Simulation summary

| crystal | space group | case | theory | remark | result |
|---|---|---|---|---|---|
| NiCp2 adsorbed on Ni/Si-terminated NiSi(111) precovered with 3.9 I per nm² | - | slab cell with a surface area of 1.54 nm² | rev-vdW-DF2 | - | d_min(C–Si), adsorbate C to surface Si 1.95 angstrom; maximum Ni–C bond distance in the adsorbate 2.15 angstrom; maximum C–C bond distance in the adsorbate 1.56 angstrom |
| second transition state in the aqueous oxidation of the Si-H bond of SiH2(NH2)-H (a cluster model of hydrogen-rich nitride or polysilazane) by HO2⁻ | - | 3 further explicit waters, etchant at 1 mol/L, multistep oxidation; at this point: H transfer | ωB97M-V/SMD//B3LYP-D4 | - | Wiberg bond order (WBO) of the silicon–hydrogen bond to the leaving group 0.88; IAO net charge q(Si) of the central atom 0.97 e; q_IAO(leaving H) -0.23 e |
| reaction CoCp2* → Co(Cp)* + (Cp)* on Co/Si-terminated CoSi(100) | - | - | harmonic transition-state theory on optB88-vdW//rev-vdW-DF2 | the same calculation in rev-vdW-DF2 missed its lab check on barriers; the path may rise further; only an estimate, as no saddle converged | lg(k_fwd/s⁻¹) at 200 °C 0.8; lg(k_fwd/s⁻¹) at 300 °C 2.9; lg(k_fwd/s⁻¹) at 400 °C 4.4; log₁₀(k_−1/s⁻¹), reverse step, per site with θ = 1 for each reacting adsorbate, T = 300 °C -12.9; log10 of the probability of reaction per surface impingement from the gas at 300 °C -3.6 |
| amorphous indium gallium zinc oxide with an atomic ratio of In:Ga:Zn = 1:3:2 | - | In atom (with a share of the trapped electrons; neighbours O at 2.19, 2.26, 2.28, 2.33 and 2.39 Å; nearest metal Zn at 2.76 Å; 1.8 Å from the defect) at an O vacancy (charge 0; the missing O was bonded to 1 In and 2 Zn; nearest metals Zn at 1.8 Å, In at 1.8 Å, Zn at 1.8 Å, In at 3.4 Å and In at 3.4 Å) | LAK ΔSCF on r2SCAN geometries | not checked against measurements; a learned potential made the glass | In 3d chemical shift in binding energy, referenced to the average of all In sites in the defect-free film -0.34 eV |
| amorphous indium zinc oxide with an atomic In:Zn ratio of 2:1 | - | H atom (neighbours Zn at 1.67 Å (which has 4 O), In at 1.86 Å (5 O); nearest O at 2.49 and 2.67 Å) at interstitial H (charge -1; as H on metal; nearest metals Zn at 1.7 Å, In at 1.9 Å, In at 2.7 Å, In at 3.1 Å and In at 3.2 Å) | HSE06 on r2SCAN geometries | such values missed their lab check, which had only other elements; a learned potential made the glass; usually not the lowest form at this charge | ²H quadrupole coupling constant C_Q 0.068 MHz; η (EFG) 0.30 |
| P21/c HfO2 with 3.12% of the cations replaced by Ba and 3.12% by W | - | zero external stress, random alloy modelled by one Hf30BaWO64 SQS | r2SCAN+rVV10 | - | mean net Bader charge of Ba 1.53 e; mean net Bader charge of Hf 2.72 e; mean net Bader charge of W 3.13 e; mean net Bader charge of O -1.35 e |
| monoclinic (P21/c) ZrO2 with Zn on 6.25% of the cation sites and W on 6.25% of the cation sites | - | stress-free, one quasi-random Zr28Zn2W2O64 cell | DFT (LDA) | - | mean static k value at fixed strain 20.9; smallest principal static relative permittivity, strain-clamped 17.2; middle eigenvalue of the static dielectric tensor at fixed strain 21.9; largest principal static dielectric constant at fixed strain 23.5 |
| RhSi | Pnma | interstitial P, another low site, P takes a site of Si and pushes that atom out, P next to 6 Rh and 2 Si, host Si displaced off the lattice sites, 0.07 Å from the nearest ideal Si site | PBEsol on rescaled r2SCAN geometries | not checked against measurements; the lowest interstitial has a host atom off its site, which may take a high barrier to reach | ZPE-uncorrected site energy measured from the r2SCAN-preferred phosphorus site (coordination of 6 Rh and 2 Si, host silicon displaced off the lattice sites) -0.02 eV |